DFT results

When an arsenic-on-sulfur substitution (site 1 of 2) in orthorhombic UScS3 (uranium scandium sulfide) (Cmcm) (5.56% As substitution) is calculated with DFT-r2SCAN, the density of states within about 0.4 eV of the Fermi level is 0.530 states/eV per atom, the spin polarisation near the Fermi level is 79.82 %, the net spin moment of the cell is 15.96 μB and the largest spin moment on one atom is 2.284 μB.
When a lithium-on-ruthenium substitution in marcasite-type RuN2 (substituted fraction x = 1/8) is calculated with DFT-HSE06, the density of states within about 0.4 eV of the Fermi level is 0.211 states/eV per atom.
We ran mBEEF on a lanthanum-on-strontium substitution (next to 12 Al and 4 Sr) in trigonal Sr3CaAl8 intermetallic (P3m1) (substituted fraction x = 1/9) and found that its density of states within about 0.4 eV of the Fermi level is 0.458 states/eV per atom.
We ran MS-PBEl on a chlorine-on-boron substitution in hexagonal Pt2B (platinum boride) (P63/mmc) (substituted fraction x = 1/8) and found that its density of states within about 0.4 eV of the Fermi level is 0.451 states/eV per atom.